Calculated properties

HSE06-D3(BJ)//r2SCAN+rVV10 gives the reaction [C4H9S]* + HfCp2Cl2 → Cl* + [C4H9S]Hf(C5H5)2Cl (HfCp2Cl2 = dichlorobis(cyclopentadienyl)hafnium) at a full inhibitor layer of butanethiol (bound by BuSH + OH* → C4H9S* + H2O; 3.3 per nm²), less one molecule per cell, on amorphous HfO2 with 6.7 OH/nm² (surface cell area 1.19 nm²) (remark: not checked against measurements; from a constrained structure, not a true saddle; one patch of a glass that a learned potential made; the constraint may raise the top; the products lie above the transition state) a ΔE‡ relative to the separated reactants of -0.03 eV.
r2SCAN predicts that an In atom (bonded to 5 O; 3.72 Å from the defect) at interstitial H (charge -1; as H on metal; nearest metals Ga at 1.7 Å, Zn at 1.8 Å, Ga at 2.9 Å, Zn at 2.9 Å and Ga at 3.2 Å) in amorphous InGaZnO4 (remark: not checked against measurements; a learned potential made the glass; usually not the lowest form at this charge; without the cell's charged background, about 0.2 eV higher per unit of positive charge; with the core hole its sign may differ) has an initial-state In 1s core-level shift (CLS) from the mean In binding energy in the defect-free film of 0.03 eV and a ΔEB(In 1s, initial state) with respect to the same site in the defect-free cell of 0.03 eV.
RPBE//r2SCAN+rVV10 gives the ligand transfer F* + SiHCl(CH3)2 → Cl* + SiHF(CH3)2, which hands Cl to a top Si atom (originally bonded to 3 O and 1 F) on low-cristobalite SiO2(101) with 4.9 F per nm² (1.63 nm² supercell) (remark: r2SCAN+rVV10 missed its lab check on barriers) an activation energy Ea, referenced to the adsorbed state of 1.93 eV, a saddle-point energy relative to the separated reactants of 2.14 eV, an ETS − E_products(ads) of 1.79 eV and an effective activation energy Ea,eff (largest uphill climb from any state to a later one, desorption included) of 2.14 eV.
HSE06 gives the beta-Ga2O3 (001) twin GB (remark: from thin grains and few k-points, so it can be tenths of an eV off; the two grains' band edges are offset, which narrows the gap) a theoretical Eg of 2.47 eV, an energy of the highest occupied state relative to the bulk valence-band top of -0.05 eV and a lowest empty level relative to the bottom of the bulk conduction band of 0.18 eV.
ωB97M-V//ωB97X-D3(BJ) predicts that the gas-phase dissociation NiH(dmap) → Ni(dmap) + H (dmap: 1-dimethylamino-2-propoxo) (remark: not checked against measurements) has a bond strength (BDE, 0 K) of 2.83 eV.
optB88-vdW//r2SCAN+rVV10 gives RuO4 adsorbed on a full inhibitor layer of benzotriazole (bound by benzotriazole → C6H5N3*; 1.9 per nm²), less one molecule per cell, on bare Ru(0001) slab (surface cell area 1.57 nm²) (remark: not checked against measurements; its electronic state is in doubt) an energy change on adsorption of the intact molecule (negative if bound) of -4.00 eV.
harmonic transition-state theory on optB88-vdW//rev-vdW-DF2 gives N(CH3)2* + N2H4* → HN(CH3)2* + NH2NH* on Mo(321) (remark: the same calculation in rev-vdW-DF2 missed its lab check on barriers; a much lower path may exist) a log10 k_fwd (s⁻¹ per site, unit coverages) at 200 °C of 1.8, a log10 k_fwd (s⁻¹ per site, unit coverages) at 300 °C of 3.6, a log10 k_fwd (s⁻¹ per site, unit coverages) at 400 °C of 4.9 and a log10 of the reverse rate constant in s⁻¹ at 300 °C, per site at unit coverages of 4.5.
r2SCAN predicts that an O atom (bonded to 3 In and 1 Ga; to 2 In and 1 Ga without the defect; 3.18 Å from the defect) at interstitial H (charge -1; as H on metal; nearest metals Ga at 1.6 Å, In at 2.7 Å, Zn at 2.8 Å, In at 3.1 Å and Ga at 3.5 Å) in amorphous InGaZnO_x (In/Ga/Zn molar ratio 2/2/1) (remark: such values missed their lab check; a learned potential made the glass; usually not the lowest form at this charge; includes a lasting rearrangement of the glass) has a ¹⁷O quadrupolar coupling constant C_Q of 3.66 MHz and a quadrupole asymmetry parameter η of 0.57.